DFT results

## PbB₂GeO₆ (space group R3̄), +1.5% biaxial strain parallel to (0001)
PBEsol results
strain perpendicular to the (0001) plane: -2.051 %